Computed values

compound & symmetry & system & experimental value & functional & remark & result \\
\hline
GaAlNP & P3m1 & (0001) biaxial strain, ε = -0.8% & - & SevenNet-l3i5 (machine-learned potential) & - & energy difference ΔE with respect to the unstrained lattice 0.899 meV per atom; average in-plane normal stress (+ tensile, − compressive) -1.163 GPa \\
Ti$_{3}$C$_{2}$ MXene & P6$_{3}$/mmc & - & - & r²SCAN & doubtful & density of electronic states g(E) within roughly 0.2 eV on either side of the Fermi level 0.268 states/eV per atom \\
RbAsF6 & R-3 & - & - & RPBE & - & calculated E$_{gap}$ 5.10 eV \\
YSc$_{6}$InN$_{8}$ & Cmmm & (001) biaxial strain, ε = +4.5% & - & vdW-DF-cx & doubtful: the gap is so narrow that the bands may be inverted & hole effective mass m$_{h}$* harmonically averaged over directions 0.358 mₑ \\
CoAl & R-3m & +0.75% uniaxial strain along [11-20] & unstrained CoAl (cubic, Pm-3m): density 6.04 g/cm³ (theoretical density) & PBEsol & - & c 11.50 Å; ρ$_{calc}$ 5.960 g/cm^3; average nearest-neighbor distance 2.461 Å; shortest Al–neighbor distance in the first coordination shell 2.461 Å; longest Al bond length in the first coordination shell 2.702 Å; mean lateral strain ε$_{lat}$ -0.281 % \\
chromium(III) tantalate (CrTaO$_{4}$) & Cmmm & -3% (001) biaxial strain, out-of-plane dimension fixed & - & PBE & - & average nearest-neighbor distance 1.946 Å; shortest Ta–neighbor distance in the first coordination shell 1.944 Å; longest Ta bond length in the first coordination shell 1.995 Å \\
NaAgCl$_{2}$ & R$\bar{3}$m & - & - & PBE & - & bulk modulus B$_{0}$ 31 GPa \\
LiBiHfZrO$_{6}$ & I$\bar{4}$ & - & - & RPBE & - & m$_{e}$* 0.48 mₑ \\